Simulation summary

According to HSE06+D3, C18H10Cl2O2Se2 (space group P-1, No. 2) has a volume per atom of 11.8 Å³ per atom.
According to r²SCAN+D3(BJ), 21H-carborundum (-3% equibiaxial strain in (0001)) has a strain-induced change in total energy of 39.00 meV atom⁻¹ and a mean in-plane stress σ∥ (positive = tensile) of -21.56 GPa.
At the GFN1-xTB (tight binding) level, NbWS4 (space group Cm, No. 8) shows a volume per atom of 16.3 Å³ per atom.
According to r²SCAN+rVV10, H2FeO2 (space group P-3m1, No. 164) has a magnetic moment per atom of 0.80 μB/atom.
At the r²SCAN+rVV10 level, NbRu3 (space group I4/mmm) (-1.2% uniaxial strain along [001]) shows a volume per atom of 14.4 Å³ per atom.
According to MACE-MPA-0 (machine-learned potential), PdNi6Sn4 (space group P3m1, No. 156) (remark: without LO-TO splitting) has a highest phonon wavenumber at q = 0 (without LO–TO splitting) of 242 cm⁻¹.
At the r²SCAN+rVV10 level, Sn2MnSe3S3 (space group Cm, No. 8) (+0.5% equibiaxial strain in (001)) shows a magnetic moment per atom of 0.33 μB/atom.
According to DFT (PBEsol), PtNi (space group R-3m) has a volume per atom of 13.0 Å³ per atom.
At the r2SCAN meta-GGA level, SrSiOSe2 (space group P212121, No. 19) shows a Hill shear modulus of 21.73 GPa, a modulus of elasticity (Hill average) of 51.28 GPa, a Hill-averaged Poisson ratio of 0.180, a polycrystalline longitudinal sound velocity of 3.705 km/s and a transverse elastic wave velocity in the polycrystal of 2.315 km/s.
According to optB88-vdW, tantalum(IV) telluride (space group R-3m, No. 166) has a density of states N(E) averaged over approximately EF ± 0.2 eV of 0.667 states/eV per atom, a Hill shear modulus of 18.84 GPa, a modulus of elasticity (Hill average) of 47.27 GPa, a C11 of 92.30 GPa, a C12 of 20.70 GPa and a C13 of 13.10 GPa.
According to PET-OMat-S (machine-learned potential), Ta4W5 (space group C2/m) has a volume per atom of 17.0 Å³ per atom.
At the r2SCAN meta-GGA level, Fe2Cr3O12 (space group P21/c, No. 14) (remark: not the ground state) shows a volume per atom of 14.3 Å³ per atom.